With G0W0 from r2SCAN, we obtain for Y5Cd4Al (space group P4/mmm) a lifetime of electrons at 2 eV by G0W0 of 3.9 fs, an inelastic mean free path of electrons at 2 eV by G0W0 of 1.4 nm, an inelastic mean free path of electrons at 5 eV by G0W0 of 0.43 nm, a lifetime of holes at 2 eV by G0W0 of 2.9 fs and an inelastic mean free path of holes at 2 eV by G0W0 of 1.7 nm. Calculations on TiTa3N4 (space group Pm-3m) with G0W0 from r2SCAN yield a lifetime of electrons at 2 eV by G0W0 of 3.6 fs, an inelastic mean free path of electrons at 2 eV by G0W0 of 1.4 nm, an inelastic mean free path of electrons at 5 eV by G0W0 of 1.0 nm, a lifetime of holes at 2 eV by G0W0 of 7.6 fs and an inelastic mean free path of holes at 2 eV by G0W0 of 7.5 nm. Calculations on L12 AgAu3 (space group Pm-3m) with G0W0 from r2SCAN yield a lifetime of electrons at 2 eV by G0W0 of 16.6 fs, an inelastic mean free path of electrons at 2 eV by G0W0 of 25.6 nm, an inelastic mean free path of electrons at 5 eV by G0W0 of 4.8 nm, a lifetime of holes at 2 eV by G0W0 of 29.7 fs and an inelastic mean free path of holes at 2 eV by G0W0 of 12.8 nm. Calculations on Pd5ZnS (space group P4/mmm) with G0W0 from r2SCAN yield a lifetime of electrons at 2 eV by G0W0 of 8.8 fs, an inelastic mean free path of electrons at 2 eV by G0W0 of 6.3 nm, an inelastic mean free path of electrons at 5 eV by G0W0 of 1.89 nm, a lifetime of holes at 2 eV by G0W0 of 4.4 fs and an inelastic mean free path of holes at 2 eV by G0W0 of 0.9 nm. With G0W0 from r2SCAN, we obtain for MgAl (space group P4/mmm) a lifetime of electrons at 2 eV by G0W0 of 9.8 fs, an inelastic mean free path of electrons at 2 eV by G0W0 of 13.8 nm, an inelastic mean free path of electrons at 5 eV by G0W0 of 3.2 nm, a lifetime of holes at 2 eV by G0W0 of 7.7 fs and an inelastic mean free path of holes at 2 eV by G0W0 of 9.3 nm. With G0W0 from r2SCAN, we obtain for Rh2TiSi (space group I4/mmm) a lifetime of electrons at 2 eV by G0W0 of 4.8 fs, an inelastic mean free path of electrons at 2 eV by G0W0 of 1.7 nm, an inelastic mean free path of electrons at 5 eV by G0W0 of 1.1 nm, a lifetime of holes at 2 eV by G0W0 of 13.2 fs and an inelastic mean free path of holes at 2 eV by G0W0 of 4.7 nm. With G0W0 from r2SCAN, we obtain for Zr2Be2In (space group P4/mbm) a lifetime of electrons at 2 eV by G0W0 of 5.0 fs, an inelastic mean free path of electrons at 2 eV by G0W0 of 1.6 nm, an inelastic mean free path of electrons at 5 eV by G0W0 of 0.5 nm, a lifetime of holes at 2 eV by G0W0 of 4.2 fs and an inelastic mean free path of holes at 2 eV by G0W0 of 1.6 nm. With G0W0 from r2SCAN, we obtain for Ti3AlC4 (space group Pm-3m) a lifetime of electrons at 2 eV by G0W0 of 20.5 fs, an inelastic mean free path of electrons at 2 eV by G0W0 of 11.6 nm, an inelastic mean free path of electrons at 5 eV by G0W0 of 1.5 nm, a lifetime of holes at 2 eV by G0W0 of 5.2 fs and an inelastic mean free path of holes at 2 eV by G0W0 of 1.9 nm. Calculations on ZrInSn (space group Cmcm) with G0W0 from r2SCAN yield a lifetime of electrons at 2 eV by G0W0 of 9.3 fs, an inelastic mean free path of electrons at 2 eV by G0W0 of 3.3 nm, an inelastic mean free path of electrons at 5 eV by G0W0 of 1.2 nm, a lifetime of holes at 2 eV by G0W0 of 7.6 fs and an inelastic mean free path of holes at 2 eV by G0W0 of 4.1 nm. With G0W0 from r2SCAN, we obtain for Ni2Ge (space group P6_3/mmc) a lifetime of electrons at 2 eV by G0W0 of 7.4 fs, an inelastic mean free path of electrons at 2 eV by G0W0 of 5.5 nm, an inelastic mean free path of electrons at 5 eV by G0W0 of 2.1 nm, a lifetime of holes at 2 eV by G0W0 of 3.1 fs and an inelastic mean free path of holes at 2 eV by G0W0 of 0.4 nm. Calculations on Pt3Au (space group R-3m) with G0W0 from r2SCAN yield a lifetime of electrons at 2 eV by G0W0 of 6.2 fs, an inelastic mean free path of electrons at 2 eV by G0W0 of 8.5 nm, an inelastic mean free path of electrons at 5 eV by G0W0 of 2.67 nm, a lifetime of holes at 2 eV by G0W0 of 2.5 fs and an inelastic mean free path of holes at 2 eV by G0W0 of 1.1 nm. With G0W0 from r2SCAN, we obtain for Sc3Se4 (space group R-3m) (start: r²SCAN) a lifetime of electrons at 2 eV by G0W0 of 1.9 fs, an inelastic mean free path of electrons at 2 eV by G0W0 of 0.3 nm, a lifetime of holes at 2 eV by G0W0 of 14.8 fs, an inelastic mean free path of holes at 2 eV by G0W0 of 2.7 nm and an inelastic mean free path of electrons at 5 eV by G0W0 of 0.7 nm.